First-principles data

Within SevenNet-0 (machine-learned potential), NiNb2 in I4/mcm is found to have a modulus of rigidity (Hill average) of 29.54 GPa, a VRH Young's modulus of 84.55 GPa, a second-order elastic constant C11 of 238.2 GPa, a second-order elastic constant C12 of 186.8 GPa, a second-order elastic constant C13 of 181.6 GPa and a second-order elastic constant C33 of 267.5 GPa.
hexagonal trinickel nitride (biaxially strained by +2.4% in the (10-10) plane) was studied in r2SCAN+rVV10, where its volume equals 9.7 Å^3/atom.
Within GGA-PBEsol, ZnMgGe2As4 in Pc is found to have a volume of 23.5 Å^3/atom.
LaAuO2 in R-3m (+0.5% biaxial strain in the (0001) plane) was studied in HSE, where its lowest zone-center optical phonon frequency (negative if imaginary) equals 83.71 cm^-1.
Within PET-MAD-S 1.6 (machine-learned potential), Al2In2N3As in Pm (biaxially strained by -1% in the (001) plane) is found to have a lowest zone-center optical phonon frequency (negative if imaginary) of 66.24 cm^-1.
Within optB88-vdW, Ti2Nb2CN3 in Pm is found to have a calculated bandgap energy of 0.00 eV.
magnetite (Fe3O4) in Fd-3m (-3% uniaxial strain along [001]) was studied in r2SCAN+rVV10, where its net spin moment equals 2.00 μB/atom. When unstrained Fe3O4 (magnetite, Fd-3m) is measured, the saturation moment per atom is 0.586 μB (0 K).
Within r²SCAN, SnSi7 in P3m1 (-2.4% uniaxial strain along [1-100]) is found to have a volume of 21.4 Å^3/atom.